DFT results

Q: What does r2SCAN+rVV10 give for Ti substituting for Nb in Nb2V3Al in P63/mmc (1 in 12)?
A: The substitution energy E_sub is 0.3 eV.

Q: What does mBEEF give for Sn substituting for Bi in Pt2BiTe3 in P-3m1 (1 in 6) (remark: doubtful: it includes the strain energy of another functional's geometry)?
A: The substitution energy E_sub is -0.2 eV.

Task: estimate the r2SCAN+rVV10+SOC result for a Lu-on-Y substitution (site 2 of 4) in Y₄CuSn₈ in Pmm2 (1 of 8 replaced) (remark: doubtful: it includes the strain energy of another functional's geometry).
Answer: substitution energy E_sub 0.4 eV

Task: estimate the MACE-MPA-0 (machine-learned potential) result for a Zn-on-Ni substitution in shandite (Ni₃Pb₂S₂) (1 of 12 replaced).
Answer: substitution energy E_sub 1.1 eV

Q: What does vdW-DF3-opt1 give for a Cu-on-Pd substitution (site 1 of 3) in Sr₂Pd₄ZnP₃ in P4̄m2 (1 of 16 replaced)?
A: The substitution energy E_sub is 0.6 eV.

Q: What does r²SCAN give for a P-on-S substitution (site 1 of 2) in ordered CdS₀.₅Se₀.₅ in P1̄ (1 of 9 replaced)?
A: The substitution energy E_sub is 2.3 eV.

Task: estimate the PBEsol result for Ge substituting for Ga in a sheet of GaBNP (1 in 8).
Answer: substitution energy E_sub 1.4 eV

Task: estimate the TM result for a Ga-on-Si substitution in HfPtSi in Pnma (1 of 8 replaced) (remark: doubtful: the cell isn't fully relaxed).
Answer: substitution energy E_sub 0.9 eV

Task: estimate the LDA result for an Al-on-vanadium substitution (site 2 of 2) in TaV₂SnS₈ in P2/m (1 of 4 replaced) (remark: doubtful: it includes the strain energy of another functional's geometry).
Answer: substitution energy E_sub 0.0 eV

Q: What does PBEsol give for a Pb-on-Ag substitution (6-fold site) in BaAg₂Bi₂ in P1̄ (1 of 12 replaced)?
A: The substitution energy E_sub is 0.6 eV.

Task: estimate the PBEsol result for a Li-on-Mg substitution in MgGa₂Se₂Te₂ in C2 (1 of 5 replaced).
Answer: substitution energy E_sub 0.9 eV

Task: estimate the r²SCAN result for a Nb-on-Ta substitution (site 2 of 4) in Ta₄WTiC₆ in P3m1 (1 of 16 replaced) (remark: doubtful: the cells may differ in a second way, such as a distortion that only some of them made, so their differences needn't come from the stated change).
Answer: substitution energy E_sub -0.1 eV

Q: What does PBEsol give for a Si-on-Ga substitution in Nb₁₀Ga₆C in P3̄1m (1 of 12 replaced)?
A: The substitution energy E_sub is -1.0 eV.

Q: What does r²SCAN give for a Co-on-Al substitution (site 1 of 3) in Cu₃GaAl₂Se₆ in C2 (1 of 8 replaced)?
A: The substitution energy E_sub is 1.8 eV.

Q: What does PET-OMAD-S (machine-learned potential) give for a Ca-on-Mg substitution in MgHf₂Zr in P4mm (1 of 9 replaced)?
A: The substitution energy E_sub is 0.7 eV.

Task: estimate the PBEsol result for a Mo-on-Ta substitution in Ta₂V₃Ni in R3̄m (1 of 8 replaced).
Answer: substitution energy E_sub 0.4 eV

Q: What does LDA give for a Sb-on-Ge substitution in BaAu₃Ge in C2/m (1 of 6 replaced) (remark: doubtful: it includes the strain energy of another functional's geometry)?
A: The substitution energy E_sub is 0.2 eV.

Task: estimate the PET-OMat-S (machine-learned potential) result for a C-on-N substitution in LaZrN₂ in R3̄m (1 of 14 replaced).
Answer: substitution energy E_sub 2.5 eV

Task: estimate the PBEsol result for Ta substituting for Fe in FeGa3 in P42/mnm (1 in 8).
Answer: substitution energy E_sub 2.3 eV

Task: estimate the AM05 result for a Ca-on-La substitution in La₂ZnGe in Fm3̄m (1 of 16 replaced) (remark: doubtful: it includes the strain energy of another functional's geometry).
Answer: substitution energy E_sub 0.2 eV

Task: estimate the PBEsol result for Li substituting for Au in Au3Ag7Zn in P3 (1 in 9).
Answer: substitution energy E_sub -0.5 eV

Q: What does PBEsol give for a Zn-on-Ge substitution in Ti₅Ge₂Bi in Fmmm (1 of 8 replaced)?
A: The substitution energy E_sub is 1.7 eV.

Q: What does PBEsol give for Cl substituting for S in Y4SeS2 in R-3m (1 in 8)?
A: The substitution energy E_sub is 1.6 eV.

Q: What does PBEsol give for a Ga-on-Si substitution (site 8 of 10) in SnSi₅ in P1 (1 of 30 replaced)?
A: The substitution energy E_sub is 0.2 eV.

Task: estimate the HSE06 result for a Li-on-Ag substitution (5-fold site) in Ag₂HPO₄ in P3₁12 (1 of 6 replaced) (remark: doubtful: it includes the strain energy of another functional's geometry).
Answer: substitution energy E_sub -3.4 eV

Q: What does PBEsol give for a Bi-on-Y substitution in AlB2-type YB₂ (1 of 8 replaced)?
A: The substitution energy E_sub is 3.7 eV.

Task: estimate the r²SCAN result for a Ga-on-In substitution in Zr₄InN₂ in Cmcm (1 of 4 replaced).
Answer: substitution energy E_sub -0.9 eV

Q: What does PET-MAD-S 1.6 (machine-learned potential) give for a Hg-on-Zn substitution (next to 8 Zn) in YScZn₆ in P4/mmm (1 of 24 replaced)?
A: The substitution energy E_sub is 0.3 eV.

Q: What does PET-OMat-S (machine-learned potential) give for a Sc-on-Au substitution in TiAu₂ in I4/mmm (1 of 18 replaced)?
A: The substitution energy E_sub is 0.7 eV.

Task: estimate the PBEsol result for a Mn-on-Ir substitution in V₆IrNi in Pm3̄ (1 of 4 replaced).
Answer: substitution energy E_sub 1.2 eV

Q: What does r2SCAN+SOC give for a Zr-on-Sc substitution (next to 8 Al) in Sc₄AgAl₃ in Pmmm (1 of 16 replaced) (remark: doubtful: it includes the strain energy of another functional's geometry)?
A: The substitution energy E_sub is 0.3 eV.

Task: estimate the PBEsol result for a Mo-on-Ti substitution in Ti₂Co₃Ni in R3̄m (1 of 8 replaced).
Answer: substitution energy E_sub 1.1 eV